Simulation summary

formula, symmetry, case, functional, remark, result
Sc7In3N2, I4/mmm, "temperature: 300, mass of: In, mass: 45.0", "Boltzmann equation in the hybrid HSE06, with In's mass set to 45", "without scattering by electrons; metallic, and in good metals electrons carry most of the heat; the lattice part leaves out scattering by electrons, so may be too high", "lattice thermal conductivity along b at 300 K by the Boltzmann equation in HSE06, with one element's mass changed 17.23 W/(m K); lattice thermal conductivity along c at 300 K by the Boltzmann equation in HSE06, with one element's mass changed 4.23 W/(m K)"
CaIn2P2, "P63/mmc, no. 194", -, "PBEsol, with HSE06's band energies", -, "weighted electron mobility, the mobility times the density-of-states mass to the power 3/2 150 cm²/(V s); weighted hole mobility, the mobility times the density-of-states mass to the power 3/2 79 cm²/(V s); hole mobility in the basal plane, where the crystal is tetragonal, trigonal or hexagonal 130 cm²/(V s); electron mobility along c, where the crystal is tetragonal, trigonal or hexagonal 400 cm²/(V s); ambipolar mobility 340 cm²/(V s)"
YScO2 (0001), "R-3m, no. 166", -, DFT (r2SCAN), -, surface energy 1.18 J/m²
Ni2NbGa, "P63/mmc, no. 194", -, "Meep, on r2SCAN", -, wire-grid extinction ratio at 365 nm 36.7 dB; wire-grid transmittance at 365 nm 66 %
Na8Cu5O10, Cm, -, DFT (r2SCAN), -, largest atomic moment 0.60 μB; magnetisation 0.00 T; lead of parallel spins over the best other order -9 meV per magnetic atom
HoPtGe, Pnma, -, DFT (r2SCAN), -, resistivity at 300 K of a square wire 8 nm wide in r2SCAN 37.3 μΩ cm
Al2CS, I-42d, -, "a model fitted to full electron-phonon transport (PBEsol, on bands fitted to HSE06's, with spin-orbit coupling)", -, "best power factor with holes, as a mean over directions, by a model fitted to full matrix elements 23 μW/(cm K²)"
La3BiO6, "R-3, no. 148", -, DFT (r2SCAN), -, shear modulus 41 GPa; Young's modulus 110 GPa